First-principles data

Pd2LaSb2 (P4/nmm) (relaxed using the r2SCAN functional) was studied in HSE06 + Boltzmann transport with a constant mean free path (remark: the same calculation in r2SCAN missed its lab check), where its apparent carrier density from the size of the mean Hall coefficient at 295 K equals 1.99 ×10²² cm⁻³ and its Hall mobility at 295 K per nm of mean free path equals 1.49 cm²/(V s).

Within B3LYP-D4/C-PCM with 12 explicit outer waters, [MoO3(C2H4NO2)2]²⁻(aq) (octahedral, singlet, ligand bound by 2 amine N and 1 carboxyl O; ligand, in any protonation state: glycinate) is found to have a mean bond length from Mo to the ligand's carboxyl O of 2.154 Å, a mean bond length from Mo to the ligand's amine N of 2.349 Å, a mean bond length from Mo to oxo of 1.754 Å, a number of hydrogen bonds donated to the outer waters of 1 and a number of hydrogen bonds accepted from the outer waters of 11.

Within HSE06, the point defect Ti_i in 4H-carborundum (4H polytype, charge 0, spin 1, about Cs symmetry, nucleus: Ti with 6 C at 2.13 to 2.36 Å and 6 Si at 2.20 to 2.46 Å, part of the defect and with the most spin) (remark: transition-metal guests' couplings missed their lab check; the ground state is unsure; much of the isotropic part may be the PAW potential's error; the orbital term is left out, and may be large) is found to have an isotropic ⁴⁷Ti hyperfine coupling a of 18.4 MHz.

Within r2SCAN, a Zn atom (bonded to 4 O at 1.88 to 2.13 Å) in amorphous InGaZnO4 quenched at 270 K/ps (melt-quench model no. 4, without defects) (remark: such values missed their lab check; a learned potential made the glass) is found to have a quadrupole coupling C_Q of ⁶⁷Zn of -24.4 MHz and a field-gradient asymmetry η of 0.66.

the reaction Ti(NH)I* → TiI* + NH* on N/Ti-terminated TiN(100) was studied in RPBE//rev-vdW-DF2, where its activation barrier from the adsorbed reactant equals 2.44 eV.

Within r2SCAN ΔSCF on r2SCAN+rVV10 geometries, a surface W atom (bonded to 10 W, and to S of the adsorbate; 0.1 Å above the adsorbate-free surface's top heavy atom; one of 2 alike) beside intact adsorbed EtSH on bare W(110) surface (adsorbed at a surface density of 0.88 × 10¹⁴ per cm²) (remark: its lab check passed, but had no case like this; at best metastable, as a reacted form is lower) is found to have a core-level W 4f7/2 binding energy (from the Fermi level, calibrated to one measured line) of 31.19 eV, a core-level W 4f7/2 binding-energy shift (relative to the substrate's own line) of -0.20 eV, an initial-state part of the W 4f7/2 shift (relative to the substrate's own line) of -0.07 eV and a final-state (screening) part of the W 4f7/2 shift (relative to the substrate's own line) of -0.13 eV.

Within HSE06-D3//r2SCAN+rVV10, CdMe2 adsorbed on α-cristobalite SiO2(101) with 4.9 single silanols per nm² (undissociated, 0.61 molecules/nm²) (remark: the same calculation in r2SCAN+rVV10 missed its lab check) is found to have an adsorption energy (negative if bound) of -0.58 eV.

Within PBE0-D3(BJ)//ωB97X-D3(BJ), cleavage of the SnCl3–O2CH bond in gas-phase SnCl3(O2CH) (remark: not checked against measurements) is found to have a bond dissociation energy at 0 K of 3.38 eV.

The point defect N_Ge in diamond-cubic germanium (total magnetization (μB): 1 for q = 0, 0 for q = -1, metastable minimum for q = 0) was studied in HISS (remark: this method missed its lab check), where its transition level above valence band (0/-1) equals 0.57 eV and its transition level below conduction band (0/-1) equals 0.49 eV.

Within rev-vdW-DF2, (3-aminopropyl)triethoxysilane adsorbed on bare Mo(110) (undissociated, 0.65 molecules/nm²) is found to have a shortest bond from adsorbate N to surface Mo of 2.30 Å.

Within HSE06, a-ZrO2/a-Al2O3 interface with a nearby oxygen vacancy (a-Al2O3 side, 3.1 Å from interface 2, site with 3 Al nearest neighbors) (remark: one site in one model; this method missed its lab check) is found to have an isotropic Al-27 hyperfine coupling of the atom with the most spin (charge state +1) of 534.9 MHz.

Within CCSD(T)//ωB97X-D3(BJ), the gas-phase ion-pair formation e⁻ + SiMeCl2 → SiCl2⁻ + CH3⁺ + e⁻ (remark: not checked against measurements) is found to have a thermochemical threshold energy at 0 K of 10.64 eV.

A Hf atom (bonded to 1 F at 2.02 Å and 5 O at 2.02 to 2.19 Å; bonded to the added F; 3.1 Å into the monoclinic HfO2(010) from the electrode's outer plane) at F on O's site (1.6 Å into the monoclinic HfO2(010) from the electrode's outer plane) in a stack of TiN(001)/m-HfO2(010)/TiN(001) stack with 7.5 extra O atoms per nm² was studied in LAK ΔSCF on r2SCAN geometries (remark: atoms' shifts narrowly missed their lab check; one small model of the interface; the frozen core made Hf's shifts 21% too large in test molecules), where its core-level Hf 4f binding-energy shift (relative to the same atom without the defect) equals 0.45 eV.

An O atom (bonded to 2 Ga and 1 Zn; 2.63 Å from the defect) at interstitial H (charge +1; as a hydroxyl; nearest metals Zn at 2.3 Å, In at 2.6 Å, In at 2.8 Å, Ga at 2.8 Å and Zn at 3.3 Å) in amorphous In-Ga-Zn oxide (In:Ga:Zn = 1:1:2) was studied in r2SCAN (remark: such values missed their lab check; a learned potential made the glass), where its quadrupole coupling C_Q of ¹⁷O equals 4.85 MHz and its field-gradient asymmetry η equals 0.55.

Within r2SCAN+rVV10//rev-vdW-DF2, surface-bound CNH2 on (210)-oriented HfSi (silicon termination, axial lengths b < c < a) (remark: the same calculation in rev-vdW-DF2 missed its lab check) is found to have a formation energy (against CH4(g), NH3(g) and H2(g)) of 1.36 eV.

Within r2SCAN+rVV10, the reaction SiHSiH3(g) + H* → SiH2(SiH3)* (insertion in a surface bond) at a surface Sn atom next to Ge on Ge(001) surface with a 2×1 surface unit cell and H termination (slab model with a 2.56 nm² lateral cell) (remark: a structure isn't fully relaxed) is found to have a zero-point correction to the reaction energy (from the separated reactants to the product) of 0.14 eV.